When one Ar atom in amorphous Si3N4 network (static, min.-energy site, 1 cell, d(center–nearest atom) = 2.66 Å in pristine glass, min. contact d(Ar···N) = 2.79 Å) is calculated with r2SCAN+rVV10 (remark: a learned potential made the glass), the net charge on the Ar atom by Bader partitioning is -0.05 e, the max. glass-atom displacement is 0.18 angstrom and the glass strain energy is 0.15 eV.

When the band of the antisymmetric Mo-O stretch of O bonded to three Mo (the lower in wavenumber of 2 such; 8 modes per cell) on Mo(110), with half a layer of O in threefold hollows (2×1) (in-plane cell area of 1.1 nm²) is calculated with PBEsol (remark: not checked against measurements), the IR intensity per cell with the field normal to the surface is 3.9 km/mol.

We ran HSE06 (relaxed in HSE06) on N on O's site in amorphous In-Ga oxide (In:Ga = 1:2) (at an O site originally bonded to Ga at 1.87 Å, Ga at 1.88 Å, Ga at 2.04 Å, Fermi level at the conduction band minimum, against ½N2 and ½O2) (remark: a learned potential made the glass; not checked against measurements, and a related check on crystals missed; one site in one model) and found that its defect formation energy, q = +1 is 5.19 eV, its defect formation energy, q = 0 is 4.36 eV and its defect formation energy, q = -1 is 3.48 eV.

We ran transition-state theory on optB88-vdW//r2SCAN+rVV10 (no better than guessing on published processes) on the initial uptake of MoCl5 after the inhibitor trimethylamine (100 Pa; a full layer wherever it stays) on bare Mo(110) vs. amorphous Si3N4, NH2 and NH densities 4.3 and 4.3 nm⁻² (precursor partial pressure 10 Pa) (remark: r2SCAN+rVV10 missed its lab check on sticking probabilities; first steps on ideal surfaces, not a film's selectivity; one patch of a glass that a learned potential made; the slab has a lower form; this approach missed its lab check on selectivity; uptake on Mo(110) may be too high; uptake on Si3N4 may be too high) and found that its log10[uptake rate on Mo(110) / uptake rate on Si3N4] at 250 °C is 0.0, its log10[uptake rate on Mo(110) / uptake rate on Si3N4] at 400 °C is 0.0 and its log10[uptake rate on Mo(110) / uptake rate on Si3N4] at 550 °C is 0.4.

When the reaction Ru(EtCp)2* + O* → Ru(cyclo[C(CHCH3)CHCHCHCH])(EtCp)* + OH* on Ru(0001) precovered with 7.5 O per nm² (in-plane cell area 1.59 nm²) is calculated with harmonic transition-state theory on r2SCAN+rVV10//rev-vdW-DF2 (remark: the same calculation in rev-vdW-DF2 missed its lab check on clean surfaces' barriers; may be too fast, as any rise to the separated fragments isn't counted), the log10 of the forward rate constant in s⁻¹ at 200 °C, per site at unit coverages is -1.7, the log10 of the forward rate constant in s⁻¹ at 300 °C, per site at unit coverages is 0.9 and the log10 of the forward rate constant in s⁻¹ at 400 °C, per site at unit coverages is 2.8.

When a H atom occupying an O lattice site in alpha-gallia (1×10²⁰ cm⁻³ of defects in the +1 charge state, neglecting phonon-carrier scattering) is calculated with PBEsol (partly with r2SCAN force constants) + T-matrix and Boltzmann transport (remark: the same calculation in r2SCAN missed its lab check on dopants that give free carriers; the defect's scattering is probably a little low), the lattice thermal conductivity perpendicular to the c axis at 300 K is 14.1 W/(m·K) and the phonon thermal conductivity parallel to the c-axis at T = 300 K is 14.6 W/(m·K).

When gaseous Te(iPr)F (name: fluoro(isopropyl)tellurium) is calculated with ωB97M-V without VV10//ωB97X-D3(BJ) (remark: not checked against measurements), the isotropic static electronic polarizability is 11.7 Å³.

We ran r2SCAN molecular dynamics on the recoil ejection of H from the surface of initially bare Si(100), with buckled dimers (p(2×2)), then modified (added HF: 0.8 per nm²) (kick along the outward normal to the H atom, which has 1 H-Si bond to the surface and lies 0.07 Å below the highest atom, 1.18 nm² cell at 0 K, one trajectory after a recoil of 3.666 eV) and found that its maximum force opposing ejection of the H atom is 2.91 eV/Å, its H rise at F_max is 0.53 angstrom, its exit angle relative to the surface normal as the hydrogen breaks free is 26 deg, its lateral kinetic energy of the H atom as it clears the surface is 0.04 eV, its substrate kinetic energy as the hydrogen atom escapes from the surface is 0.03 eV and its maximum atomic displacement in the slab as the H atom clears the surface is 0.07 angstrom.

We ran harmonic transition-state theory on optB88-vdW//rev-vdW-DF2 on the reaction MoI4* + SiH3* → MoI3* + SiH3I* on Si-terminated tetragonal MoSi2(112) (remark: the same calculation in rev-vdW-DF2 missed its lab check on barriers; a lower path, on which other bonds change too, may exist; no saddle, as the path falls straight to the products; further bonds break past the saddle) and found that its log10 of the forward rate constant in s⁻¹ at 200 °C, per site at unit coverages is 6.3, its log10 of the forward rate constant in s⁻¹ at 300 °C, per site at unit coverages is 7.1, its log10 of the forward rate constant in s⁻¹ at 400 °C, per site at unit coverages is 7.6 and its base-10 logarithm of the per-site reverse rate constant in s⁻¹ at 300 °C and unit coverages is 2.5.

When Co on Ga's site in zinc-blende GaSb in F-43m is calculated with HSE06 (remark: an unsure finite-size correction; spin-orbit coupling matters here, and is left out; may be too deep; less sure for a partly filled d or f shell; this method missed its lab check), the (0/−1) charge transition level above the VBM is 0.06 eV and the (0/−1) charge transition level below the CBM is 0.82 eV.

When SrMg in Pm-3m is calculated with RPBE + Boltzmann transport with electron-phonon scattering (remark: the same calculation in r2SCAN missed its lab check), the phonon contribution to the electrical resistivity at 295 K is 20.3 μΩ-cm and the λ_mfp at 295 K, from ρλ/ρe-ph is 7.44 nm.

When Te-substituted Pca2₁ Hf0.5Zr0.5O2, 6.25% of cation sites (fully relaxed, one Hf15Zr15Te2O64 special quasirandom structure (SQS), single-domain, x_1 along the long axis and x_3 along P, with P referenced to fluorite) is calculated with LDA (remark: not checked against measurements), the elastic stiffness C44 is 91 GPa, the elastic stiffness C55 is 97 GPa and the elastic stiffness C66 is 129 GPa.